Calculated properties

At the DFT (r2SCAN) level, CoNi2Pd [P4/mmm] shows a computed energy band gap of 0.0 eV. At the DFT (LDA) level, NaCl-type neptunium mononitride shows a volume per atom of 13 Å³ per atom. According to DFT (r2SCAN), Ba2Ag4Sn3P [P-4m2] (+1.5% shear strain between [110] and [001]) has a D(E) averaged from about 0.2 eV below to about 0.2 eV above E_F of 0.414 states/eV per atom, a strain energy per atom of 0.313 meV atom⁻¹ and a tangential stress of 0.281 GPa. At the AM05 level, Nb5C4N [R-3m] (at 5 GPa) shows a D(E) averaged from about 0.2 eV below to about 0.2 eV above E_F of 0.379 states/eV per atom. According to DFT-PBEsol, Ag3Cu3Ga2 [Pmmm] (on the lattice of Pd3Cu3Ga2) has a D(E) averaged from about 0.2 eV below to about 0.2 eV above E_F of 0.273 states/eV per atom. At the PET-OMat-S (machine-learned potential) level, HfNbN [P4/nmm] (remark: without LO-TO splitting) shows an ω_max(Γ) of 525 cm⁻¹. According to DFT-PBEsol, Na2LiMnH6 [P-3m1] has an elastic constant C44 of 4.85 GPa, a maximum spin magnetic moment on a single atom of 2.042 μB, a polycrystalline Poisson's ratio ν (Hill average) of 0.228, a polycrystalline longitudinal elastic wave velocity v_l of 4.517 km/s, a transverse sound velocity v_t of the polycrystalline aggregate of 2.681 km/s and an elastic Debye temperature θ_D of 396.2 K. According to HISS, C6H4N2O4 [P2_1/c] has a strong-absorption onset (α = 10 μm⁻¹) of 3.699 eV, an optical reflectance for 589 nm light of 10.73 %, a n at 589 nm of 1.974, an imaginary refractive index (589 nm) of 0.000, a n at 193 nm of 1.533 and an imaginary refractive index (193 nm) of 1.111.